Q: What does LDA give for an antiparallel bilayer of MgCl2 on PtSe2 sliding from AbC AcB to AbC BaC stacking (sites lettered from the bottom, anions in capitals, strained to a common lattice) (remark: not checked against measurements)?
A: The maximum restoring shear stress for interlayer sliding away from AbC BaC stacking is 251 MPa.

Task: estimate the r2SCAN+rVV10 result for a bilayer of GaSe-type GaInS2 (S-In-Ga-S from the bottom) on GaSe sliding from AbbA BaaB to AbbA CbbC stacking (site order bottom to top, uppercase = anion, coherently strained layers) (remark: not checked against measurements; the shear stress is rough).
Answer: peak interlayer shear stress (out of AbbA BaaB stacking) 299 MPa

Task: estimate the LDA result for a bilayer of GaSe-type GaInS2 (S-Ga-In-S from the bottom) on PtSe2 sliding from AbC AbbA to AbC BccB stacking (site order bottom to top, uppercase = anion, coherently strained layers) (remark: not checked against measurements).
Answer: peak interlayer shear stress (out of AbC AbbA stacking) 689 MPa

Task: estimate the rev-vdW-DF2 result for a parallel-aligned WS2 bilayer undergoing in-plane interlayer translation from AbA BcB to AbA CaC registry (stacking order: bottom → top, anions: uppercase) (remark: not checked against measurements).
Answer: interlayer shear strength 488 MPa